- gaseous B(CF3), name: (trifluoromethyl)boron: binary-encounter-Bethe (BEB) theory on G0W0 levels//ωB97X-D3(BJ) (remark: not checked against measurements) total electron-impact ionization cross section at 12 eV 0.172 Å², total electron-impact ionization cross section at 15 eV 0.508 Å², total electron-impact ionization cross section at 20 eV 1.40 Å², total electron-impact ionization cross section at 30 eV 3.43 Å², total electron-impact ionization cross section at 50 eV 5.60 Å², total electron-impact ionization cross section at 70 eV 6.46 Å²
- gaseous PtCl2(CO)2, name: dicarbonyldichloroplatinum: binary-encounter-Bethe (BEB) theory on G0W0 levels//ωB97X-D3(BJ) (remark: not checked against measurements) total electron-impact ionization cross section at 12 eV 0.747 Å², total electron-impact ionization cross section at 15 eV 2.98 Å², total electron-impact ionization cross section at 20 eV 6.71 Å², total electron-impact ionization cross section at 30 eV 12.5 Å², total electron-impact ionization cross section at 50 eV 17.3 Å², total electron-impact ionization cross section at 70 eV 18.5 Å²